DFT results

compound; symmetry; functional; result
TiP2; #62; r²SCAN; "unscreened Drude plasma energy 2.28 eV; unscreened plasma energy (minimum over polarisation directions) 1.71 eV; solar energy absorption of an opaque layer 48 %; visible light transmission (VLT) through a 10 nm film 17 %; interband ε2 averaged over 800–2500 nm 24"
Y3Pt4Si4; #71; r²SCAN; "unscreened Drude plasma energy 3.02 eV; unscreened plasma energy (minimum over polarisation directions) 2.22 eV; energy of the lowest plasmon mode 17.59 eV; solar energy absorption of an opaque layer 54 %; visible light transmission (VLT) through a 10 nm film 24 %; width of the energy range where the principal components of Re ε differ in sign 0.00 eV"
Sc2CrRu3; #194; r²SCAN; "unscreened Drude plasma energy 3.06 eV; unscreened plasma energy (minimum over polarisation directions) 2.69 eV; energy of the lowest plasmon mode 10.04 eV; plasmonic figure of merit −ε′/ε″ at 633 nm 0.25; solar energy absorption of an opaque layer 34 %; visible light transmission (VLT) through a 10 nm film 16 %"
ScZr2Ni4Si4; #71; r²SCAN; "unscreened Drude plasma energy 2.36 eV; unscreened plasma energy (minimum over polarisation directions) 1.68 eV; energy of the lowest plasmon mode 18.06 eV; solar energy absorption of an opaque layer 49 %; visible light transmission (VLT) through a 10 nm film 24 %; width of the energy range where the principal components of Re ε differ in sign 0.00 eV"
Ba2PdNbO6; #225; r²SCAN; "unscreened Drude plasma energy 2.69 eV; energy of the lowest plasmon mode 1.35 eV; transparency window width above the plasmon energy 0.78 eV; solar energy absorption of an opaque layer 70 %; visible light transmission (VLT) through a 10 nm film 83 %; interband ε2 averaged over 800–2500 nm 4.9"
Li2Mg3Au2Cd; #115; r²SCAN; "unscreened Drude plasma energy 7.18 eV; unscreened plasma energy (minimum over polarisation directions) 6.93 eV; energy of the lowest plasmon mode 2.66 eV; transparency window width above the plasmon energy 0.00 eV; plasmonic figure of merit −ε′/ε″ at 633 nm 3.7; solar energy absorption of an opaque layer 21 %"
Mn6RhPt; #123; r²SCAN; "unscreened Drude plasma energy 3.68 eV; energy of the lowest plasmon mode 10.84 eV; plasmonic figure of merit −ε′/ε″ at 633 nm 0.04; solar energy absorption of an opaque layer 42 %; visible light transmission (VLT) through a 10 nm film 16 %; interband ε2 averaged over 800–2500 nm 25"
Hf3Ir2In3; #189; r²SCAN; "unscreened Drude plasma energy 3.23 eV; unscreened plasma energy (minimum over polarisation directions) 2.14 eV; energy of the lowest plasmon mode 14.11 eV; solar energy absorption of an opaque layer 41 %; visible light transmission (VLT) through a 10 nm film 17 %; width of the energy range where the principal components of Re ε differ in sign 0.08 eV"
Pu; #194; r²SCAN; "unscreened Drude plasma energy 2.19 eV; unscreened plasma energy (minimum over polarisation directions) 1.87 eV; energy of the lowest plasmon mode 11.97 eV; plasmonic figure of merit −ε′/ε″ at 633 nm 0.37; solar energy absorption of an opaque layer 30 %; visible light transmission (VLT) through a 10 nm film 14 %"
Sr2ZnBiN; #123; r²SCAN; "unscreened Drude plasma energy 2.36 eV; unscreened plasma energy (minimum over polarisation directions) 1.53 eV; energy of the lowest plasmon mode 10.08 eV; solar energy absorption of an opaque layer 58 %; visible light transmission (VLT) through a 10 nm film 41 %; width of the energy range where the principal components of Re ε differ in sign 1.03 eV"
Zr2V3Rh; #166; r²SCAN; "unscreened Drude plasma energy 2.98 eV; unscreened plasma energy (minimum over polarisation directions) 2.85 eV; energy of the lowest plasmon mode 9.32 eV; plasmonic figure of merit −ε′/ε″ at 633 nm 0.33; solar energy absorption of an opaque layer 36 %; visible light transmission (VLT) through a 10 nm film 18 %"
YMg5Ag; #63; r²SCAN; "unscreened Drude plasma energy 3.81 eV; unscreened plasma energy (minimum over polarisation directions) 3.38 eV; energy of the lowest plasmon mode 11.00 eV; plasmonic figure of merit −ε′/ε″ at 633 nm 0.86; solar energy absorption of an opaque layer 26 %; visible light transmission (VLT) through a 10 nm film 24 %"
YCoRu2C; #123; r²SCAN; "unscreened Drude plasma energy 3.36 eV; unscreened plasma energy (minimum over polarisation directions) 3.29 eV; energy of the lowest plasmon mode 12.76 eV; solar energy absorption of an opaque layer 48 %; visible light transmission (VLT) through a 10 nm film 21 %; width of the energy range where the principal components of Re ε differ in sign 0.00 eV"
Hf3Pd2N; Cmmm; r²SCAN; "unscreened Drude plasma energy 3.77 eV; unscreened plasma energy (minimum over polarisation directions) 3.47 eV; energy of the lowest plasmon mode 12.11 eV; solar energy absorption of an opaque layer 45 %; visible light transmission (VLT) through a 10 nm film 25 %; width of the energy range where the principal components of Re ε differ in sign 0.00 eV"
Ba2GaN; Pnma; r²SCAN+rVV10; "unscreened Drude plasma energy 1.50 eV; unscreened plasma energy (minimum over polarisation directions) 1.28 eV; energy of the lowest plasmon mode 9.79 eV; solar energy absorption of an opaque layer 61 %; visible light transmission (VLT) through a 10 nm film 52 %; width of the energy range where the principal components of Re ε differ in sign 0.00 eV"
La4RuIr; #15; r²SCAN; "unscreened Drude plasma energy 3.01 eV; unscreened plasma energy (minimum over polarisation directions) 1.89 eV; energy of the lowest plasmon mode 11.23 eV; solar energy absorption of an opaque layer 45 %; visible light transmission (VLT) through a 10 nm film 30 %; width of the energy range where the principal components of Re ε differ in sign 0.00 eV"
Mg2Pd6B; #225; r²SCAN; "unscreened Drude plasma energy 4.49 eV; energy of the lowest plasmon mode 13.27 eV; plasmonic figure of merit −ε′/ε″ at 633 nm 0.35; solar energy absorption of an opaque layer 37 %; visible light transmission (VLT) through a 10 nm film 22 %; interband ε2 averaged over 800–2500 nm 31"
η-Ti3NiAl2O; -; r²SCAN; "unscreened Drude plasma energy 1.76 eV; energy of the lowest plasmon mode 17.10 eV; plasmonic figure of merit −ε′/ε″ at 633 nm 0.03; solar energy absorption of an opaque layer 45 %; visible light transmission (VLT) through a 10 nm film 29 %; interband ε2 averaged over 800–2500 nm 40"
Sr2Pd3; #71; r²SCAN; "unscreened Drude plasma energy 3.18 eV; unscreened plasma energy (minimum over polarisation directions) 2.63 eV; energy of the lowest plasmon mode 6.93 eV; solar energy absorption of an opaque layer 50 %; visible light transmission (VLT) through a 10 nm film 34 %; width of the energy range where the principal components of Re ε differ in sign 0.00 eV"
Ca2Pt; #189; r²SCAN; "unscreened Drude plasma energy 2.42 eV; energy of the lowest plasmon mode 9.71 eV; plasmonic figure of merit −ε′/ε″ at 633 nm 0.64; solar energy absorption of an opaque layer 42 %; visible light transmission (VLT) through a 10 nm film 44 %; width of the energy range where the principal components of Re ε differ in sign 0.00 eV"
Sn4As2P; #121; r²SCAN+rVV10; "unscreened Drude plasma energy 3.37 eV; unscreened plasma energy (minimum over polarisation directions) 3.22 eV; energy of the lowest plasmon mode 15.01 eV; solar energy absorption of an opaque layer 51 %; visible light transmission (VLT) through a 10 nm film 26 %; width of the energy range where the principal components of Re ε differ in sign 0.00 eV"
ZrNb3C4; R-3m; r²SCAN; "unscreened Drude plasma energy 5.58 eV; unscreened plasma energy (minimum over polarisation directions) 5.34 eV; energy of the lowest plasmon mode 17.90 eV; plasmonic figure of merit −ε′/ε″ at 633 nm 0.10; solar energy absorption of an opaque layer 43 %; visible light transmission (VLT) through a 10 nm film 46 %"
BaPt4Al6; #187; r²SCAN; "unscreened Drude plasma energy 4.55 eV; unscreened plasma energy (minimum over polarisation directions) 3.11 eV; energy of the lowest plasmon mode 14.68 eV; plasmonic figure of merit −ε′/ε″ at 633 nm 0.47; solar energy absorption of an opaque layer 35 %; visible light transmission (VLT) through a 10 nm film 32 %"
Au3Sb; #63; r²SCAN; "unscreened Drude plasma energy 5.64 eV; unscreened plasma energy (minimum over polarisation directions) 5.30 eV; energy of the lowest plasmon mode 12.28 eV; plasmonic figure of merit −ε′/ε″ at 633 nm 0.64; solar energy absorption of an opaque layer 31 %; visible light transmission (VLT) through a 10 nm film 22 %"